LaNiZnSi [R3m, No. 160] was studied in r²SCAN, where its density of states within about 0.2 eV of the Fermi level equals 0.644 states/eV per atom, its mean Fermi velocity equals 3.636 10⁵ m/s, its Drude plasma energy (mean over directions) equals 4.097 eV, its Drude plasma energy (in the basal plane) equals 4.471 eV, its Drude plasma energy (along c) equals 3.220 eV and its resistivity times mean free path, ρλ (mean over directions) equals 14.42 10⁻¹⁶ Ω m².
Sc2TaZn6 [P6/mmm] was studied in optB88-vdW, where its density of states within about 0.2 eV of the Fermi level equals 0.589 states/eV per atom.
Mg₃Ag₂Zn [Cmmm, No. 65] was studied in r2SCAN+SOC, where its density of states within about 0.2 eV of the Fermi level equals 0.260 states/eV per atom.
ZnMnSn [P4/nmm, No. 129] (on the lattice of MgMnSn) was studied in r²SCAN, where its density of states within about 0.2 eV of the Fermi level equals 0.441 states/eV per atom, its spin polarisation near the Fermi level equals -27.96 % and its largest spin moment on one atom equals 4.119 μB.
Lu3FeSb [Pm-3m] was studied in r²SCAN, where its density of states within about 0.2 eV of the Fermi level equals 1.003 states/eV per atom, its shear modulus (Hill average) equals 25.20 GPa, its Young's modulus (Hill average) equals 66.76 GPa, its Poisson's ratio (Hill average) equals 0.325, its longitudinal speed of sound in a polycrystal equals 3.193 km/s and its transverse speed of sound in a polycrystal equals 1.627 km/s.
CaAg₃Si [I4mm, No. 107] was studied in LDA, where its density of states within about 0.2 eV of the Fermi level equals 0.452 states/eV per atom.
Lu₄P₃Sb [Cmmm, No. 65] was studied in GGA-PBEsol, where its density of states within about 0.2 eV of the Fermi level equals 0.135 states/eV per atom, its shear modulus (Hill average) equals 59.22 GPa, its Young's modulus (Hill average) equals 144.8 GPa, its Poisson's ratio (Hill average) equals 0.223, its longitudinal speed of sound in a polycrystal equals 4.367 km/s and its transverse speed of sound in a polycrystal equals 2.608 km/s.
Within GGA-PBEsol, In₄GaPSb₄ [R3m, No. 160] is found to have a density of states within about 0.2 eV of the Fermi level of 0.092 states/eV per atom.
Y₂ZnGe₃ [P6̄m2, No. 187] was studied in optB88-vdW, where its density of states within about 0.2 eV of the Fermi level equals 0.279 states/eV per atom.
Within OFR2, Y4AuZn [P4/mmm] is found to have a density of states within about 0.2 eV of the Fermi level of 1.442 states/eV per atom.
Within HSE, Cu₃AlS₄ [I4̄2m, No. 121] is found to have a density of states within about 0.2 eV of the Fermi level of 0.594 states/eV per atom.
Rh3Ir [Pm-3m] (+3% uniaxial strain along [001]) was studied in optB88-vdW, where its density of states within about 0.2 eV of the Fermi level equals 1.393 states/eV per atom, its mean Fermi velocity equals 4.725 10⁵ m/s, its energy relative to the unstrained cell equals 12.65 meV/atom and its uniaxial stress, positive in tension equals 9.521 GPa.
Within r²SCAN, MoNi₃Zn₂ [P4/mmm, No. 123] is found to have a density of states within about 0.2 eV of the Fermi level of 0.538 states/eV per atom.
Within r2SCAN+rVV10, La₄NiIn₃ [Pmm2, No. 25] is found to have a density of states within about 0.2 eV of the Fermi level of 0.895 states/eV per atom.
Within LDA (VWN), TiGe₂ [Fddd, No. 70] (on the lattice of TiSi2) is found to have a density of states within about 0.2 eV of the Fermi level of 0.341 states/eV per atom.
Within AM05, Pt2Mo-type VNi₂ is found to have a density of states within about 0.2 eV of the Fermi level of 0.868 states/eV per atom and a mean Fermi velocity of 3.453 10⁵ m/s.
Within GGA-PBEsol, Sn2Si3 [Cm] (remark: doubtful) is found to have a density of states within about 0.2 eV of the Fermi level of 0.076 states/eV per atom.
Sn₉Si [R3m, No. 160] (+1% biaxial strain in the (0001) plane) was studied in MGGAC, where its density of states within about 0.2 eV of the Fermi level equals 0.034 states/eV per atom.
Zn2Sn2SSe2Te [Pmm2] was studied in LDA, where its density of states within about 0.2 eV of the Fermi level equals 0.261 states/eV per atom.
Nb₃Co [Fm3̄m, No. 225] was studied in HISS, where its density of states within about 0.2 eV of the Fermi level equals 0.408 states/eV per atom and its mean Fermi velocity equals 3.736 10⁵ m/s.
Within WC, Ag₂In [Cm, No. 8] is found to have a density of states within about 0.2 eV of the Fermi level of 0.310 states/eV per atom.
CuGaSi₂O₆ [R32, No. 155] was studied in OFR2, where its density of states within about 0.2 eV of the Fermi level equals 0.230 states/eV per atom.
Within PBEsol+SOC, HfRh₂Cu [P4/mmm, No. 123] is found to have a density of states within about 0.2 eV of the Fermi level of 0.889 states/eV per atom and a mean Fermi velocity of 2.821 10⁵ m/s.
Within OFR2, V₅Mo [P3̄m1, No. 164] (-1.2% biaxial strain in the (0001) plane) is found to have a density of states within about 0.2 eV of the Fermi level of 1.456 states/eV per atom, an energy relative to the unstrained cell of 2.162 meV/atom and a mean in-plane stress, positive in tension of -1.931 GPa.
Within LDA (VWN), P [P2/m, No. 10] (+0.5% uniaxial strain along [010]) is found to have a density of states within about 0.2 eV of the Fermi level of 0.042 states/eV per atom.
Mg₅PdAl [P4/mmm, No. 123] (on the lattice of Mg5PdIn) was studied in HISS, where its density of states within about 0.2 eV of the Fermi level equals 0.295 states/eV per atom.
LaPdSi [P-6m2] (+2.4% uniaxial strain along [1-100]) was studied in AM05, where its density of states within about 0.2 eV of the Fermi level equals 0.831 states/eV per atom, its mean Fermi velocity equals 3.474 10⁵ m/s, its energy relative to the unstrained cell equals 2.765 meV/atom and its uniaxial stress, positive in tension equals 1.498 GPa.
orthorhombic NiGe [Pnma, No. 62] (-1% biaxial strain in the (001) plane) was studied in LDA, where its density of states within about 0.2 eV of the Fermi level equals 0.344 states/eV per atom.
CuAuIn₄ [P4/mmm, No. 123] was studied in HSE, where its density of states within about 0.2 eV of the Fermi level equals 0.296 states/eV per atom.
A15 Fe [Pm-3n] (-1.2% biaxial strain in the (001) plane) was studied in r²SCAN, where its density of states within about 0.2 eV of the Fermi level equals 0.748 states/eV per atom, its spin polarisation near the Fermi level equals -65.92 %, its largest spin moment on one atom equals 2.803 μB, its energy relative to the unstrained cell equals 4.334 meV/atom and its mean in-plane stress, positive in tension equals -5.113 GPa. Experimentally, unstrained Fe (γ (fcc)) has an ordered moment of 0.7 μB (for Fe, precipitates in fcc copper, 1.5-4.6 K, neutron diffraction).
MgPt₂Ni [Cmmm, No. 65] (+2.25% shear strain between [010] and [100]) was studied in AM05, where its density of states within about 0.2 eV of the Fermi level equals 0.991 states/eV per atom, its mean Fermi velocity equals 3.564 10⁵ m/s, its largest spin moment on one atom equals 0.000 μB, its energy relative to the unstrained cell equals 2.471 meV/atom and its shear stress equals 2.558 GPa.
Within r2SCAN-L, WRu₂ [P6₃/mmc, No. 194] is found to have a density of states within about 0.2 eV of the Fermi level of 0.934 states/eV per atom.